At the HSE06 level, a Sb-for-Si substitution at a Si dangling bond whose Si is back-bonded to two C and one N, near the nitrided SiO2/4H-SiC(11-20) interface (0.7 Å into the 4H-SiC from interface 2) (remark: one site in one model; one charge is only metastable; this method missed its lab check) shows a Fermi level above the 4H-SiC VBM at which charge states 0 and -1 have equal formation energy of 3.95 eV and a Fermi level above the 4H-SiC VBM at which charge states -1 and -2 have equal formation energy of 4.03 eV.